At the DFT-r2SCAN level, FrBiBr6 (space group R-3) (+0.75% biaxial strain in the (11-20) plane) shows a calculated band-gap energy of 0.39 eV.
At the r2SCAN+rVV10 level, InAlBP<sub>3</sub> (space group Cm) shows a calculated band-gap energy of 0.82 eV.
According to GW (G₀W₀@r2SCAN), MgAg<sub>2</sub>GeSe<sub>4</sub> (space group I-42m) has a calculated band-gap energy of 1.27 eV.
According to mBJ, ordered Cd<sub>0.25</sub>Zn<sub>0.75</sub>S<sub>0.75</sub>Te<sub>0.25</sub> (space group Cm) (+1.5% uniaxial deformation along [100]) has a calculated band-gap energy of 1.50 eV.
At the M05-2X level, RbAlPH (space group P6<sub>3</sub>mc) shows a calculated band-gap energy of 4.87 eV.
According to DFT-HSE06, ordered BeSnP<sub>1.5</sub>As<sub>0.5</sub> (space group C2) ((001) plane strained biaxially by -1.2%) has a calculated band-gap energy of 1.50 eV.
At the HISS level, LaYSn2 (space group P4/mmm) shows a calculated band-gap energy of 0.00 eV.
According to HSE12, ordered Al<sub>0.75</sub>In<sub>0.25</sub>P<sub>0.75</sub>As<sub>0.25</sub> (space group Pmm2) has a calculated band-gap energy of 2.34 eV.
According to rev-vdW-DF2, ZrRhPdAu (space group Pmmm) has a calculated band-gap energy of 0.00 eV.
According to DFT-HSE06, Gd2Ni2Sn (space group Immm) has a calculated band-gap energy of 0.00 eV.
At the DFT-HSE06 level, Pb<sub>2</sub>OSe (space group I-42d) shows a calculated band-gap energy of 0.71 eV.
According to DFT-HSE06, GeSi<sub>5</sub>C<sub>6</sub> (space group P3m1) has a calculated band-gap energy of 2.60 eV.